First-principles data

- Y3AsS (space group No. 11), on the lattice of Sc3AsS: DFT (LDA) density of states within about 0.2 eV of the Fermi energy 0.742 states/eV per atom